Computed values

Compound & Space group & Case & Method & Softest optical mode frequency at q = 0 (negative if unstable) [1/cm] \\
\hline
NbS$_{2}$ & R$\bar{3}$m & under biaxial strain of -1.5% in the (0001) plane & r2SCAN+D3(BJ) & 230.6 \\